First-principles data

- rhombohedral Li₅H₄F [#166]: PET-MAD-S 1.6 (machine-learned potential) volume 8.0 Å^3/atom
- AgCdAlS3 [Cm]: optB88-vdW+U volume 22.9 Å^3/atom